r2SCAN predicts that a pair of hydrogen interstitials in copper (Fm-3m) (108-site cell, pair separation 4.38 Å, no common host neighbours, 6 Cu neighbours per H) has a relaxation volume change ΔV_rel on pairing of 0.0 Å^3, a max. displacement of a matrix atom of 0.04 Å, a Bader charge on H of -0.28 e and a d_min(H-Cu) of 1.82 Å.